amorphous InGaZnO4 with 6.9 OH per nm², HfCl4 adsorbed on a full inhibitor layer of (dimethylamino)trimethylsilane (bound by SiMe3(NMe2) + H* → SiC3H9* + C2H7N; 3.4 per nm²), less one molecule per cell,, 1.16 nm² cell, gas at 10 Pa
functional: transition-state theory on r²SCAN+rVV10
remark: not checked against measurements; it binds more strongly between the inhibitors; one patch of a glass that a learned potential made; the slab has a lower form; with estimated vibrations
lg θ_eq for molecular adsorption at 250 °C, with no reactions considered: -8.6

gas-phase reaction Hf(iBu)4 → HfH(iBu)3 + Me2C=CH2
functional: PBE0-D3(BJ)
remark: not checked against measurements
298 K reaction enthalpy: 122.4 kJ/mol
ΔS of reaction at T = 298 K and p = 1 bar: 186 J/(mol K)

amorphous In-Ga-Zn oxide (In:Ga:Zn = 3:1:1), O atom (bonded to 2 In, 1 Ga and 1 Zn at 1.85 to 2.23 Å), defect-free, quenched sample 2
functional: HSE06 on r²SCAN geometries
remark: such values missed their lab check; a learned potential made the glass
C_Q(¹⁷O): 3.04 MHz

SiF(CH₃)₃ adsorbed on the Mo(110) surface
functional: rev-vdW-DF2
remark: this method missed its lab check
surface binding energy of the adsorbate, E_b (negative if bound): -0.54 eV
E_form using CH₄, SiH₄, HF and H₂ gases as references: -1.25 eV

nitrided SiO₂ layer on the basal faces of 4H-SiC, C atom (bonded to 1 H at 1.09 Å and 3 Si at 1.98 to 2.01 Å; 4.8 Å from the defect's centre; 0.5 Å into the amorphous SiO2 from the interface at the Si face (0001) of 4H-SiC) at interstitial H (charge -1; 5.3 Å into the amorphous SiO2 from the interface at the Si face (0001) of 4H-SiC) in a stack
functional: HSE
remark: one small model of the interface; atoms move off their sites
ground-state intrinsic atomic orbital (IAO) charge on the carbon atom: -0.79 e

AlN(101̄0) passivated with one NH₂ group on every outermost Al and one H atom on every outermost N, gain peak (mostly the antisymmetric C-H stretch of CH3 bonded to Si; the higher in wavenumber of 2 such) in the infrared difference spectrum (after less before, reacting groups only, field normal to the surface, 20 cm-1 line width) of the step N-H* + SiMe3(NMe2) → N-SiMe3* + HNMe2, cell area 0.9 nm²
functional: r²SCAN+rVV10
remark: not checked against measurements; the product may have lower forms
height-matched single-line IR intensity gained per simulation cell: 7.1 km/mol

Cu 2-atom cluster on dimerized Ge(100)-(2×1) carrying a single H on every dimer atom
functional: r²SCAN+rVV10
remark: this method missed its lab check; reactions weren't searched for, so a lower one may exist
energy of a surface-bond-breaking form relative to the ground-state intact form: -1.06 eV

Nb [Im-3m], Rh on Nb's site at the top of the slip by 1/2[1-11] on (110)
functional: RPBE on r²SCAN geometries
remark: not checked against measurements
ΔE_seg (site adjacent to the fault plane, nearest position, negative = segregation favored): 0.223 eV
ΔE_seg (most favorable site near the fault, negative = segregation favored): 0.036 eV